Simulation summary

According to HISS + transition-state theory with r2SCAN prefactors, interstitial hydrogen in amorphous gallium zinc oxide (Ga:Zn = 1:2) (realization no. 3 of the 156-atom cell) (remark: a learned potential made the glass; the activation energy is too high, to judge by measurements) has a log10 of the effective defect diffusivity in cm²/s at 100 °C, Fermi level at the conduction band minimum, including trapping at charge -1 of -21.8, a log10 of the effective defect diffusivity in cm²/s at 200 °C, Fermi level at the conduction band minimum, including trapping at charge -1 of -17.4, a log10 of the effective defect diffusivity in cm²/s at 300 °C, Fermi level at the conduction band minimum, including trapping at charge -1 of -14.5 and a log10 of the effective defect diffusivity in cm²/s at 400 °C, Fermi level at the conduction band minimum, including trapping at charge -1 of -12.5.
According to HSE06 (relaxed in HSE06) + transition-state theory with r2SCAN prefactors, oxygen vacancy in amorphous mixed In–Zn oxide, metal ratio In:Zn = 1:2 (mean value over samples) (remark: a learned potential made the glass; not checked against measurements) has a log10 of the effective defect diffusivity in cm²/s at 100 °C, Fermi level at the conduction band minimum, including trapping at charge 0 of -17.9.
According to r2SCAN + transition-state theory, H_i in amorphous InGaZnO₄ with a low mass density of 5.53 g/cm³ (realization no. 6 of the 168-atom cell) (remark: a learned potential made the glass; the activation energy is too high, to judge by measurements) has a log10 of the effective defect diffusivity in cm²/s at 100 °C, Fermi level at the conduction band minimum, including trapping at charge -1 of -19.3, a log10 of the effective defect diffusivity in cm²/s at 200 °C, Fermi level at the conduction band minimum, including trapping at charge -1 of -15.8, a log10 of the effective defect diffusivity in cm²/s at 300 °C, Fermi level at the conduction band minimum, including trapping at charge -1 of -13.5 and a log10 of the effective defect diffusivity in cm²/s at 400 °C, Fermi level at the conduction band minimum, including trapping at charge -1 of -11.9.
According to HISS + transition-state theory with r2SCAN prefactors, interstitial H in amorphous In-Ga-Zn oxide (In:Ga:Zn = 4:1:1) (mean over samples) (remark: a learned potential made the glass; the activation energy is too high, to judge by measurements) has a lg(D / cm² s⁻¹) at 100 °C for q = +1 of -20.8, a lg(D / cm² s⁻¹) at 200 °C for q = +1 of -16.7 and a lg(D / cm² s⁻¹) at 300 °C for q = +1 of -14.0.
According to HSE06 (relaxed in HSE06) + transition-state theory with r2SCAN prefactors, hydrogen interstitial (H_i) in a-In-Hf-Zn-O with In:Hf:Zn = 3:1:2 (mean value over samples) (remark: a learned potential made the glass; the activation energy is too high, to judge by measurements on In-Ga-Zn oxides) has a lg(D / cm² s⁻¹) at 100 °C for q = +1 of -18.6, a lg(D / cm² s⁻¹) at 200 °C for q = +1 of -15.0, a lg(D / cm² s⁻¹) at 300 °C for q = +1 of -12.7 and a lg(D / cm² s⁻¹) at 400 °C for q = +1 of -11.0.